Calculated properties

- KLiNb2O6 (space group Amm2, #38): HSE06 hybrid DFT V/N 12.6 A^3/atom